DFT results

TiTaMo₂(001) surface (Cmcm), film 6.7 angstroms in thickness; HSE06; electron work function: 4.79 eV
Hf₆NO (R3̄); PBEsol; elastic stiffness coefficient c33: 261.5 GPa; elastic stiffness coefficient c44: 98.84 GPa; Voigt-Reuss-Hill Poisson ratio ν_VRH: 0.271; isotropic aggregate VP: 4.492 km/s; vt (polycrystal): 2.516 km/s; elastic Debye temperature θD: 325.2 K